[r²SCAN] KO12P4Tb (space group P21, No. 4): field gradient Vzz (K) = 2.45 ×10²¹ V/m², field gradient's asymmetry (K) = 0.74, quadrupole coupling size (K) = 3.58 MHz, highest NQR line (K) = 1.94 MHz